{"compound": "interstitial H near the interface of amorphous Al2O3 on bixbyite In2O3(001)", "system": "2.3 Å into the bixbyite In2O3 from interface 1, bonded to 1 O at charge +1, bonded to 2 In at charge -1", "method": "HISS", "remark": "one site in one model; a metastable level in HSE06; its depth differs with its charge; the same calculation in HSE06 missed its lab check", "ε(0/-1) relative to the valence band maximum of bixbyite In2O3 [eV]": 2.12}